First-principles data

formula & space group & case & functional & result \\
\hline
AuIrHf$_4$ & #123 & - & DFT-PBEsol & mean atomic volume 19.1 Å³/atom \\
zirconium diselenide (ZrSe$_2$) & #186 & 2D form, thickness 1 layer & LDA (VWN) & effective mass of electrons 0.36 m0 \\